undoped Σ9 (221)[1-10] symmetric-tilt GB of fcc Au, loaded normal to the GB at 0 K, lateral dimensions fixed, 76-site bicrystal, minimum width 5.8 Å, GB spacing 13 Å, 450 eV cutoff, strain relative to the clean bicrystal length, tension positive | r2SCAN | tensile stress at 0% strain: 0.4 GPa | tensile stress at 3% strain: 4.4 GPa | tensile stress at 6% strain: 7.0 GPa | tensile stress at 9% strain: 8.1 GPa | tensile stress at 9.75% strain: 8.3 GPa | tensile stress at 10.5% strain: 6.5 GPa
substitutional Ti at the Σ5(210)[001] symmetric tilt grain boundary in fcc Cu, 1 Ti atom per 0.14 nm² of GB, loaded normal to the GB at 0 K, lateral dimensions fixed, 30-site bicrystal, minimum width 3.6 Å, GB spacing 12 Å, strain relative to the clean bicrystal length, tension positive | r2SCAN (remark: not fully relaxed) | tensile stress at 21% strain: 12.7 GPa